## tetragonal lithium calcium silicate (space group I-42m, No. 121), (100)-oriented surface, 5.0 Å film
BLYP+D3(BJ) results
ionization energy: 6.3 eV

## trigonal TaNb2C3 (space group P-3m1, No. 164), neutral niobium antisite on the tantalum site, 24-atom cell, from the pure elements
PBE results
defect formation enthalpy ΔH_f: 0.1 eV

## Cr3Fe2 (space group C2/m), (100) surface, 5.7 Å film
LDA results
net spin moment: 0.4 μB/atom

## monoclinic W3MoSe4Te4 (space group Cm, No. 8)
HSE06 results
calculated largest gap near E_F: 1.136 eV
calculated ε(lowest unoccupied) − ε(highest occupied): 1.136 eV

## SnSiO4 (space group Cmmm), (010) surface, 6.4 Å film
PBE+D3 results
ionization energy: 7.5 eV

## cubic YHo3N4 (space group Pm-3m, No. 221)
PET-OMat-S (machine-learned potential) results
modulus of rigidity (Hill average): 123.9 GPa
Young's modulus (Voigt–Reuss–Hill average): 294.4 GPa
highest Gamma-point phonon wavenumber of the calculated cell: 429.9 cm^-1
ΔH_mix relative to HoN (Fm-3m) and YN (Fm-3m): 0.378 meV per atom
Hill-averaged Poisson ratio: 0.188
polycrystalline longitudinal sound velocity: 5.945 km s⁻¹

## MoWO6 (space group P4mm)
RPBE results
remark: doubtful: it relaxed to a cell whose proportions differ from the given one's by over 8%
average volume per atom: 16 A^3/atom

## trigonal Ge7Si5 (space group P3m1, No. 156)
HSE03 results
calculated largest gap near E_F: 0.620 eV
calculated ε(lowest unoccupied) − ε(highest occupied): 0.620 eV

## GaAlN2 (space group P3m1)
HSE06 results
calculated largest gap near E_F: 4.146 eV
calculated ε(lowest unoccupied) − ε(highest occupied): 4.146 eV

## C14 ZrOs2, scandium incorporated on the zirconium sublattice, 1 in 12
r²SCAN+SOC results
N(E) within ~0.4 eV of E_F: 0.843 states/eV per atom

## Cd3SeS2 (space group Imm2)
PBEsol results
calculated minimum vertical band gap: 0.769 eV

## alpha-InI3O9
MS2 results
remark: doubtful: it includes the strain energy of another functional's geometry
heat of formation: -0.7 eV atom⁻¹

## VReS4, ultrathin sheet
PET-OMat-S (machine-learned potential) results
heat of formation: -0.8 eV atom⁻¹

## CrI2 (space group Cmc21), sheet, 1 layer
r²SCAN+rVV10 results
net spin moment: 1.3 μB/atom

## trigonal InGaNAs (space group P3m1, No. 156), oxygen incorporated on the nitrogen sublattice, under +2.4% of biaxial strain in the (0001) plane (on the ordered crystal's own axes), 1 in 9
LAK results
N(E) within ~0.4 eV of E_F: 0.261 states/eV per atom

## frohbergite (iron ditelluride), cobalt incorporated on the iron sublattice, 25% Co
rSCAN results
N(E) within ~0.4 eV of E_F: 0.540 states/eV per atom

## orthorhombic ordered Ga0.5Al0.5P (space group Pmc21, No. 26), germanium incorporated on the phosphorus sublattice (site 1 of 2), 1 in 16
PBEsol results
length of lattice vector a: 3.835 angstrom
unit cell dimension b: 6.689 angstrom
lattice parameter c: 6.381 angstrom
mean dopant–neighbour distance over the 4 closest atoms: 2.419 angstrom
relative change in volume per atom: 0.818 %

## BaNi2As2 (space group C2/m), (001) surface, 3.9 Å film
PBE results
N(E) within ~0.2 eV of E_F: 0.552 states/eV per atom

## orthorhombic ordered Mg0.75Zn0.25O (space group Pmm2, No. 25), neutral missing oxygen atom (site 1 of 4), under +0.75% of biaxial strain in the (010) plane ({0001} on the underlying hexagonal axes), 32-atom cell, from the pure elements
PBEsol results
defect formation enthalpy ΔH_f: 5.4 eV

## trigonal VAsBr (space group P3m1, No. 156), ultrathin sheet, 1 layer
MS2 results
largest single-site spin moment (m_max): 1.000 μ_B

## tetragonal niobium phosphide (space group I41md, No. 109), (110)-oriented surface, 4.7 Å film
r2SCAN results
average nearest-neighbor distance: 2.486 angstrom
film thickness (nucleus to nucleus): 3.795 angstrom
minimum distance between any two atoms: 2.445 angstrom

## tetragonal Ti2CN (space group P4/mmm, No. 123), (110)-oriented surface, 4.3 Å film
PBE results
γ_surf: 1.5 J m-2

## rhombohedral ordered AlP0.75Sb0.25 (space group R3m, No. 160), (11-20)-oriented surface, 8.0 Å film
r2SCAN results
ionization energy: 5.4 eV

## Sr2Pb3 (space group P4/mbm), (100) surface, 12.6 Å film
r²SCAN+D3(BJ) results
N(E) within ~0.2 eV of E_F: 0.544 states/eV per atom

## SnMgO2 (space group P21/m), neutral O vacancy (next to 3 Mg and 1 Sn), 32-atom cell
PBE+D3(BJ) results
calculated largest gap near E_F: 0.573 eV
calculated ε(lowest unoccupied) − ε(highest occupied): 0.518 eV

## triclinic AlIn3Ga2N6 (space group P1, No. 1)
GFN1-xTB (tight binding) results
modulus of rigidity (Hill average): 37.40 GPa
Young's modulus (Voigt–Reuss–Hill average): 98.16 GPa
highest Gamma-point phonon wavenumber of the calculated cell: 494.8 cm^-1
ΔH_mix relative to AlIn5N6 (P31m) and AlGa5N6 (P31m): -61.07 meV per atom
Hill-averaged Poisson ratio: 0.312
Vickers hardness (empirical model): 5.647 GPa

## tetragonal Fe2CoNi2 (space group I4/mmm, No. 139), gallium incorporated on the nickel sublattice, 1 in 10
PBEsol results
ΔE_sub: -0.9 eV

## monoclinic TaVO5 (space group P21/m, No. 11), (010)-oriented surface, 5.6 Å film
HSE06 results
calculated energy band gap: 3.5 eV

## LaAg2 (space group Fd-3m)
TPSS results
N(E) within ~0.4 eV of E_F: 0.990 states/eV per atom

## trigonal PtSeTe (space group P-3m1, No. 164), neutral platinum antisite on the selenium site, 24-atom cell
SCAN results
N(E) within ~0.4 eV of E_F: 0.302 states/eV per atom

## cubic RbKZn2F6 (space group Fm-3m, No. 225)
PBE results
average volume per atom: 14 A^3/atom

## tetragonal Hf2Ge (space group I4/mcm, No. 140)
PET-OMat-S (machine-learned potential) results
average volume per atom: 19 A^3/atom